Calculated properties

crystal & symmetry & system & functional & remark & Bader charge of Ge (ground state) [e] & change in the Bader charge of Ge (from the perfect crystal) [e] \\
\hline
diamond-cubic Ge & No. 227 & C-Si pair (C_Ge–Si_Ge), at the measured lattice, charge 0, atom: Ge with 1 C at 2.12 Å and 3 Ge at 2.50 to 2.51 Å, 2.1 Å from the defect & r²SCAN & - & 0.32 & 0.32 \\
zinc-blende SiGe & - & Rh replacing Si (Rh_Si), an ordered alloy, charge -1, atom: Ge with 1 Rh at 2.36 Å and 3 Si at 2.42 to 2.43 Å, 2.4 Å from the defect & r²SCAN & metastable, as the same atoms form a lower defect & 0.03 & 0.38 \\